DFT results

When an In atom (bonded to 5 O at 2.05 to 2.29 Å) in amorphous InGaZnO4 of low density (5.24 g/cm³) (defect-free, quenched sample 2) is calculated with HSE06 on r2SCAN geometries (remark: such values missed their lab check, which had only other elements; a learned potential made the glass), the quadrupole coupling C_Q of ¹¹⁵In is -201 MHz.